## In<sub>4</sub>Ga<sub>4</sub>SeTe<sub>7</sub> (Pm, #6), Ge at the Ga position (GeGa) (site 2 of 4), 1 in 8
rVV10 results
substitution energy: 1.01 eV